Calculations on BiLi2NbO6(11-20) surface (R-3) (film thickness 10.3 Å) with vdW-DF-cx yield a calculated smallest direct gap of 0.984 eV. Calculations on BC8 carbon(001) surface (H-terminated 8.9 Å slab) with r2SCAN meta-GGA yield a calculated smallest direct gap of 2.970 eV. When bulk C (diamond, Fd-3m) is measured, the smallest direct gap is 7.5 eV (approximate). Calculations on the (010) surface of GaAl3PSb3 (Cm) (10.6 Å film) with r2SCAN meta-GGA yield a calculated smallest direct gap of 1.085 eV. Calculations on hafnium titanate(001) surface (C2/m) (film thickness 21.6 Å) with DFT (PBE) yield a calculated smallest direct gap of 2.801 eV. With HSE06@PBE, we obtain for ferroelectric lithium niobate a calculated smallest direct gap of 5.508 eV. Experiment gives it a smallest direct gap of 4.3 eV (single crystal, 298 K, direct transition). With HSEsol, we obtain for zinc-blende aluminum arsenide(110) surface (F-43m) (film thickness 6.0 Å) a calculated smallest direct gap of 1.191 eV. When bulk AlAs (F-43m) is measured, the smallest direct gap is 3.02 eV (300 K). With DFT-LDA, we obtain for a (110)-oriented slab of Ca2F6Sr (thickness ≈ 10 Å, indexed as {111} in the underlying cubic cell) a calculated smallest direct gap of 6.406 eV. With HSE06@PBE, we obtain for a 2D form of BiS3Sb (Cm) (2-layer) a calculated smallest direct gap of 1.452 eV.